r2SCAN gives a Si dangling bond (backed by two Si and one O) with added NH2 near the interface of La-doped HfO2/SiO2 on Si(001) (0.4 Å into the Si from interface 4, the lower (001) face of Si against SiO2) (remark: one site in one model; the site was built around H, so may be tight; a lower structure may be missing; its depth differs with its charge; not checked against measurements) an EB vs. free NH₂ radical, positive if bound, constant charge 0 of 4.37 eV, a binding energy of NH₂ (positive for bound) referenced to the free NH₂ radical, EF at the valence-band maximum of Si of 4.37 eV, a binding energy (positive if bound) relative to a free NH₂ radical, Fermi level at mid-gap of Si of 4.37 eV and a NH₂ binding energy vs. the free radical, positive when bound, EF at the Si CBM of 4.37 eV.

HISS gives a Si dangling bond (backed by two Si and one Ge, a centre of the Pb family) with added NH2 near the interface of SiO₂ layer on Si₀.₇₅Ge₀.₂₅(001) strained to match silicon in-plane (0.9 Å into the Si0.75Ge0.25 from interface 1) (remark: one site in one model; the site was built around H, so may be tight; a lower structure may be missing; not checked against measurements) an EB vs. free NH₂ radical, positive if bound, constant charge 0 of 3.80 eV, a NH₂ dissociation energy to the free NH₂ radical, Fermi level at the valence-band edge of Si₀.₇₅Ge₀.₂₅ of 3.80 eV, a NH₂-radical binding energy, positive if bound, Fermi level at the gap center of Si₀.₇₅Ge₀.₂₅ of 3.80 eV and an E_bind (> 0 for bound) with respect to free NH₂•, EF at CBM(Si₀.₇₅Ge₀.₂₅) of 3.52 eV.

HSE06 predicts that a Ga dangling bond with three N back-bonds and added NH₂ near the SiO₂ interface on the polar faces of Al₀.₂₅Ga₀.₇₅N (0.6 Å into the Al0.25Ga0.75N from interface 1, the metal face, (0001), of Al0.25Ga0.75N against SiO2) (remark: one site in one model; the site was built around H, so may be tight; a lower structure may be missing; the passivant also bonds to other atoms; its depth differs with its charge; not checked against measurements) has an EB vs. free NH₂ radical, positive if bound, constant charge 0 of 3.85 eV, a NH₂ dissociation energy to the free NH₂ radical, Fermi level at the valence-band edge of Al₀.₂₅Ga₀.₇₅N of 2.07 eV, a NH₂-radical binding energy, positive if bound, Fermi level at the gap center of Al₀.₂₅Ga₀.₇₅N of 2.63 eV and an E_bind (> 0 for bound) with respect to free NH₂•, EF at CBM(Al₀.₂₅Ga₀.₇₅N) of 3.85 eV.